{"formula": "gaseous Si(nPr)F3", "case": "name: trifluoro(propyl)silane", "xc": "G0W0@ωB97X-D3(BJ)//ωB97X-D3(BJ)", "BE of occupied level 13 (levels counted from the highest, degeneracies grouped) [eV]": 19.9}
{"formula": "a-InZnO (In:Zn = 5:1)", "case": "In atom (bonded to 6 O at 2.02 to 2.62 Å), non-defective cell, melt-quench realization 3", "xc": "LAK on r2SCAN geometries", "remark": "such values missed their lab check, which had only other elements; a learned potential made the glass", "¹¹⁵In quadrupolar coupling constant C_Q [MHz]": -338}
{"formula": "H-covered Ge(110) with one adatom bound to each topmost Ge", "case": "etch step (*Ge)(*GeH)2Ge• + CF4(g) → (*Ge)(*GeH)2GeF + CF3(g) (the dangling bond taking F from CF4), cell area 1.36 nm²", "xc": "r2SCAN+rVV10", "remark": "this method missed its lab check on barriers; semilocal DFT tends to lower or remove radicals' barriers", "activation energy from the adsorbed state [eV]": 1.45, "E(TS) − E(separated reactants) [eV]": 1.32, "ΔE‡_rev (adsorbed products → TS) [eV]": 0.89, "maximum energy increase from any state to any later state along the reaction path, counting desorption [eV]": 1.45}
{"formula": "rutile SnO2", "case": "Ir on the Sn site, total magnetic moment 1 μB for q = +2 and 2 μB for q = +1", "xc": "DFT-r2SCAN", "remark": "one charge would lose its carrier to a band; this method missed its lab check", "ε(2+/+) − E_v [eV]": -0.19, "E_c − ε(2+/+) [eV]": 1.97}
{"formula": "single O vacancy near where Al2O3 meets the Ga-terminated (001) face of GaAs", "case": "5.9 Å into the amorphous Al2O3 from interface 2, the lower cation-terminated (001) face of GaAs against Al2O3, at a site bonded to 3 Al", "xc": "DFT-r2SCAN", "remark": "one site in one model; a metastable level in HSE06; the same calculation in HSE06 missed its lab check", "thermodynamic charge-state transition energy (+1/0) from the valence band top of GaAs [eV]": 0.71}
{"formula": "Al1 C1 Ti2", "sg": "P6_3/mmc", "case": "Ga diffusing by the vacancy mechanism, substitutional on the Al site, paired with V_Al", "xc": "PBEsol on r2SCAN geometries", "remark": "the same calculation in r2SCAN missed its lab check", "Q at fixed vacancy concentration [eV]": 0.81}
{"formula": "Ru(0001) covered by a quarter monolayer of hcp-hollow O in a (2×2) structure", "case": "band of the bend of CH bonded to two C and Ru (the 2nd highest in wavenumber of 5 such; 2 modes per cell) at the reacting site after the step RuCp2 → C10H9Ru* + H* (RuCp2 dissociates at a C-H bond of a ring), 1.0 nm² surface cell", "xc": "r2SCAN+rVV10", "remark": "the product may have lower forms", "share of the assigned vibration in the band [%]": 76}
{"formula": "amorphous SiO2 with 4.1 OH per nm²", "case": "etch step (*O)2SiF2 + HF(g) + NH3(g) → (*O)SiF3 + *OH + NH3(g) (HF breaking the Si-O back bond, with NH3 as the proton's relay; once the site has reacted with 1 HF), at a site where one Si atom starts bonded to F at 1.57, F at 1.57, O at 1.61, O at 1.61 Å, 1.45 nm² cell", "xc": "RPBE//r2SCAN+rVV10", "remark": "not checked against measurements; a proton is already shared or passed in the adsorbed state; one patch of a glass that a learned potential made; one site of one small amorphous model; the surface is metastable, as it has a lower form", "combined adsorption energy of the two reactant molecules before reaction (negative = exothermic) [eV]": -0.92}
{"formula": "borophosphosilicate glass with three B and two P to 14 Si (modelled as Si28B6P4O75)", "case": "reaction B-O + CH3OH → B-OCH3 + H-O of one molecule with one B-O bond, at one 1.38 Å bond picked for a low transition state, with the attacked B bonded to 3 O, and the leaving O to 1 B and 1 Si at an angle of 127° to the bond", "xc": "PBE0-D3(BJ) on r2SCAN+rVV10 geometries", "remark": "barely checked against measurements; the glass is a bond-switching model; probably about 0.2 eV too low, to judge by coupled cluster on molecules", "barrier height ΔE‡ relative to the infinitely separated molecule and glass [eV]": 0.40, "barrier height from the molecule's lowest-energy configuration adjacent to the bond [eV]": 0.99}
{"formula": "amorphous InGaZnO4 with 6.9 OH per nm²", "case": "band of the bend of OH bonded to Ga and In (mixed with the bend of OH bonded to two Zn; the 3rd highest in wavenumber of 3 such; 2 modes per cell) at the reacting site before the step O-H* + O-SiH2(NEt2)* → (O)2SiH2* + HNEt2 (earlier: SiH2(NEt2)2 binds at O-H and loses NEt2 as HNEt2), 1.2 nm² cell", "xc": "r2SCAN+rVV10", "remark": "such values missed their lab check in r2SCAN+rVV10; one small patch, and a learned potential made the glass", "lowest harmonic normal-mode frequency within the band [cm⁻¹]": 742, "maximum harmonic wavenumber among the band's modes [cm⁻¹]": 771, "harmonic wavenumber for polarization perpendicular to the surface [cm⁻¹]": 753, "ω_harm (E ∥ surface) [cm⁻¹]": 760}
{"formula": "single Cs atom on free-standing monolayer 1H-WSe2 with one Se of the top layer substituted by O", "xc": "HSE06+rVV10 on r2SCAN+rVV10 geometries", "remark": "not checked against measurements", "activation energy for passing through the sheet from above, starting from the landing site [eV]": 10.20, "crossing barrier from the lower face to the upper face, with the landed adatom as initial state [eV]": 9.59}
{"formula": "Si3Ge:Tl (P-4m2, 12.5% of Ge sites, [Tl] = 1.5×10²¹ cm⁻³)", "case": "neutral dopants arranged periodically in an ordered alloy, fixed undoped r2SCAN cell, without spin-orbit interaction", "xc": "TASK on r2SCAN geometries", "remark": "not checked against measurements", "change in energy with doping of the lowest level arising from valence band edge splitting [eV]": -0.926, "SW of the lowest VBM sublevel [%]": 14, "doping-induced shift of the second-lowest sublevel of the split valence band edge [eV]": 0.371, "spectral weight (SW) of the second lowest of the levels split from the top of the valence band [%]": 83}